* V_O + N near the interface of a-Al2O3 on a-InGaZnO4, 1.2 Å from interface 1 on the amorphous Al2O3 side: hybrid DFT (HSE06) (remark: one site in one model; this method missed its lab check) 14N isotropic hyperfine interaction at the main spin-bearing atom, charge state +3 19.8 MHz